First-principles data

| crystal | space group | case | method | remark | result |
|---|---|---|---|---|---|
| Ta-Rh-Pt compound TaRhPt | Imm2 | - | PBEsol | - | ΔH_f -0.62 eV/atom |
| Ta-Ni-Al compound TaNiAl | Imma | - | optPBE-vdW | - | ΔH_f -0.44 eV/atom |
| Ti2CO | R3m | - | OFR2 | - | ΔH_f -1.88 eV/atom |
| TiPt2S2Se4 | C2/m | - | r2SCAN+D3(BJ) | - | lowest optical phonon frequency at Γ (imaginary shown as negative) -113.0 1/cm |
| MgAlIn2 | I-4m2 | +3% biaxial strain in the (001) plane | PBEsol | - | cell volume per atom 22.1 Å³/atom |
| Cd4SSe2Te | R3m | +1% isotropic strain within the (10-10) plane | PBEsol | - | energy difference ΔE with respect to the unstrained lattice 1.217 meV atom⁻¹; average in-plane stress (tensile positive) 0.683 GPa |
| LiAg2SbS4 | I-4 | under uniaxial strain of -0.5% in the [110] direction | r2SCAN | - | energy difference ΔE with respect to the unstrained lattice 0.080 meV atom⁻¹; axial stress under uniaxial loading (tensile positive) -0.226 GPa |
| L12 TiNi3 | Pm-3m | - | TM | doubtful: the average over energy may be far from the value at the Fermi level itself, and can even change the other way | density of states within about 0.2 eV of the Fermi energy 0.415 states/eV per atom; average electron speed at the Fermi level 2.055 10⁵ m/s |
| scandium zirconium titanium phosphide (ScZrTi2P2) | I4mm | - | r2SCAN | - | ρ(300 K) 31.3 μΩ-cm |
| sodium vanadium telluride (NaVTe3) | C2221 | - | vdW-DF-cx | - | calculated E_gap 0.00 eV |
| B3P2N | P3m1 | - | HSEsol | - | calculated E_gap 1.17 eV |
| RbBrF2 | R-3m | - | HISS | - | cell volume per atom 27.4 Å³/atom |
| TaAu | P21/m | on the lattice of VAu | PBEsol | - | average electron speed at the Fermi level 5.315 10⁵ m/s |
| NaLi3Be2TeS3 | Cm | - | HSE06 | - | calculated E_gap 4.04 eV |
| Sc-Ni-Ga compound ScNiGa | P63/mmc | - | r2SCAN | - | ρ × λ parallel to the c axis 7.992 10⁻¹⁶ Ω m² |
| AgIrS2 | P-3m1 | - | LDA (VWN) | doubtful: the gap is so narrow that the bands may be inverted | harmonic mean of the directional hole effective masses 0.351 m₀ |